DFT results

[BLYP+D3] CsO (cesium peroxide) (#71), +2.4% biaxial strain in the (001) plane: total energy per atom referenced to zero strain = 3.830 meV per atom, average in-plane stress (σ_xx + σ_yy)/2 (tensile > 0) = 0.878 GPa
[r2SCAN+rVV10] B2NP (#38), -3% uniaxial strain along [100]: total energy per atom referenced to zero strain = 14.74 meV per atom, stress along the uniaxial loading direction (positive for tension) = -15.10 GPa
[GGA-PBE] wurtzite InN (P63mc), +3% biaxial strain in the (0001) plane, other dimensions held: total energy per atom referenced to zero strain = 23.67 meV per atom, average in-plane stress (σ_xx + σ_yy)/2 (tensile > 0) = 7.763 GPa
[MS2] SrGaGeH (P3m1), +2% biaxial strain in the (0001) plane: total energy per atom referenced to zero strain = 6.564 meV per atom, average in-plane stress (σ_xx + σ_yy)/2 (tensile > 0) = 2.938 GPa
[SevenNet-l3i5+D3(BJ) (machine-learned potential)] zincblende boron phosphide (#216), -1% uniaxial strain along [111]: total energy per atom referenced to zero strain = 0.685 meV per atom, stress along the uniaxial loading direction (positive for tension) = -1.944 GPa
[PET-OMAD-S (machine-learned potential)] rutile tin dioxide (#136), -1.5% biaxial strain in the (001) plane: total energy per atom referenced to zero strain = 4.936 meV per atom, average in-plane stress (σ_xx + σ_yy)/2 (tensile > 0) = -4.434 GPa
[GGA-PBEsol] AlIn2N3 (#119), +2.4% uniaxial strain along [001]: total energy per atom referenced to zero strain = 2.576 meV per atom, stress along the uniaxial loading direction (positive for tension) = 2.670 GPa
[PET-MAD-S 1.6+D3(BJ) (machine-learned potential)] antifluorite magnesium silicide, -2.4% biaxial strain in the (001) plane, other dimensions held: total energy per atom referenced to zero strain = 12.47 meV per atom, average in-plane stress (σ_xx + σ_yy)/2 (tensile > 0) = -4.206 GPa
[vdW-DF2] AlBNP (#160), +1.5% shear strain between [1-100] and [0001]: total energy per atom referenced to zero strain = 0.770 meV per atom, σ_shear = 1.330 GPa
[PET-MAD-S 1.6 (machine-learned potential)] PdTe2 (P-3m1), -4.5% uniaxial strain along [11-20], other dimensions held: total energy per atom referenced to zero strain = 17.21 meV per atom, stress along the uniaxial loading direction (positive for tension) = -4.787 GPa
[GGA-PBEsol] Li2O (Fm-3m), +2.25% shear strain between [001] and [110]: total energy per atom referenced to zero strain = 0.743 meV per atom, σ_shear = 1.319 GPa
[MEAM (force field)] L12 Cu3Pt, -1.2% uniaxial strain along [001]: total energy per atom referenced to zero strain = 0.440 meV per atom, stress along the uniaxial loading direction (positive for tension) = -0.904 GPa
[optB88-vdW] graphite (carbon) (#194), +2.4% biaxial strain in the (0001) plane, other dimensions held: total energy per atom referenced to zero strain = 36.36 meV per atom, average in-plane stress (σ_xx + σ_yy)/2 (tensile > 0) = 26.33 GPa
[MACE-MPA-0 (machine-learned potential)] GaSc2N3 (#139), -3% uniaxial strain along [001]: total energy per atom referenced to zero strain = 8.042 meV per atom, stress along the uniaxial loading direction (positive for tension) = -8.069 GPa
[MS2] hexagonal cadmium sulphide, +0.5% biaxial strain in the (0001) plane: total energy per atom referenced to zero strain = 0.314 meV per atom, average in-plane stress (σ_xx + σ_yy)/2 (tensile > 0) = 0.426 GPa
[PET-OMAD-S+D3(BJ) (machine-learned potential)] ZnSe (zinc selenide), -2.4% uniaxial strain along [001]: total energy per atom referenced to zero strain = 1.781 meV per atom, stress along the uniaxial loading direction (positive for tension) = -1.067 GPa